Calculated properties

Q: What does DFT (r2SCAN) give for the (101̄1) surface of AgAl in R3̄m (7.7 Å thick layer) (remark: doubtful: it includes the strain energy of another functional's geometry)?
A: The surface energy is 0.9 J/m².

Task: estimate the PET-OMat-S (machine-learned potential) result for NbW₆ in C2/m.
Answer: volume 16 Å³ per atom

As measured, bulk CsCl (Pm-3m) has a band gap of 8.3 eV.
Task: estimate the HSE06@PBE result for the (001) surface of rock-salt caesium chloride in Fm3̄m (6.9 Å thick layer).
Answer: theoretical smallest direct gap 5.897 eV

Task: estimate the DFT-PBEsol result for a neutral O vacancy (site 1 of 2) in Cu4O3 in I41/amd (28-atom cell) (remark: doubtful).
Answer: net spin moment of the cell 1.667 μB

Task: estimate the DFT-PBE result for the (100) surface of AlVO4 in I-4m2 (5.5 Å film).
Answer: theoretical band gap 0.8 eV

Q: What does SCAN give for Si₂Sb₃AsO₁₄ in P3?
A: The electron effective mass is 0.48 electron masses.

Task: estimate the DFT-PBEsol result for the (112̄0) surface of HfTiN₂ in P6̄m2 (7.6 Å thick layer).
Answer: work function 3.9 eV

In experiments on SiO2 (amorphous), the ionisation energy is 9.4 eV.
Task: estimate the HSE06@PBE result for the (001) surface of stishovite (silicon(IV) oxide) in P4₂/mnm (4.0 Å thick layer).
Answer: ionization energy 8.3 eV

Q: What does RPBE give for a neutral W vacancy in NbWO4 in Cmmm (24-atom cell, from the pure elements) (remark: doubtful: it includes the strain energy of another functional's geometry)?
A: The formation energy is 0.2 eV.

Q: What does DFT-PBEsol give for the (101) surface of Ba3In2O6 in I4/mmm (8.2 Å film)?
A: The surface energy is 0.7 J/m².

Q: What does DFT-PBEsol give for the (010) surface of HfWO₄ in Pmmm (3.4 Å thick layer)?
A: The mean distance to the nearest neighbour is 1.986 Å, the distance between the film's outermost nuclei is 2.428 Å and the shortest distance between two atoms is 1.940 Å.

Task: estimate the DFT-PBE result for Ge2MoCrTe6 in R3 (remark: doubtful: it includes the strain energy of another functional's geometry).
Answer: formation energy 0.0 eV per atom

Experimentally, bulk As2Se3 (amorphous) has an optical gap of 1.76 eV (300 K, liquid quenched).
Q: What does hybrid DFT (HSE06) give for a nanosheet of arsenic(III) selenide (As₂Se₃) in C2/m (2L)?
A: The theoretical band gap is 1.2 eV.

Q: What does DFT (LDA) give for a neutral Y vacancy in YSc3O6 in R3 (40-atom cell, from the pure elements) (remark: doubtful: it includes the strain energy of another functional's geometry)?
A: The formation energy is 13.2 eV.

Q: What does DFT-PBE give for Ca₄SeS₃O₁₂ in Pm (remark: doubtful)?
A: The hole mass (harmonic mean over directions) is 2.829 m_e.

Measurements on Cu (Fm-3m) find a mean surface energy of 1.67 J/m² (near melting point).
Q: What does SevenNet-l3i5 (machine-learned potential) give for the (111) surface of Cu in Fm-3m (10.3 Å film)?
A: The surface energy is 1.4 J/m².